Calculated properties

monoclinic HfO2, Sn_{Hf}–Ta_{Hf} pair by DFT (r2SCAN) => pairing energy for Sn_{Hf}⁰ + Ta_{Hf}⁺ ⇌ (Sn_{Hf}-Ta_{Hf})⁺ (positive if bound) 0.09 eV, pairing energy for Sn_{Hf}²⁻ + Ta_{Hf}⁺ ⇌ (Sn_{Hf}-Ta_{Hf})⁻ (positive if bound) 0.60 eV